Simulation summary

compound & symmetry & case & functional & computed band gap [eV] \\
\hline
Cs3Au2Br & P4/mmm & (101) surface, 8.0 Å film & HSE06 hybrid DFT & 1.61 \\
Zr4NbC4 & - & (001) surface slab, approximately 9 Å thick, indexed in the ordered unit cell, with Ge on the outermost C sites & r2SCAN meta-GGA & 0.00 \\
AcHO2 & P21 & (100) surface, 12.7 Å film & HSE06 hybrid DFT & 4.31 \\
Ba2IrGa & R3m & - & HSE12s & 0.00 \\
RuCoNi & I4mm & - & HSE03 & 0.00 \\
TiNbCN(1 1 0) slab & I41md & 9.2 Å thick layer & DFT (PBEsol) & 0.00 \\
SrSnS2(1 0 0) slab & P21/m & 8.4 Å thick layer & HISS & 2.17 \\
Ti4SiBi2(1 0 1) slab & I4/mcm & 4.4 Å thick layer & r2SCAN meta-GGA & 0.00 \\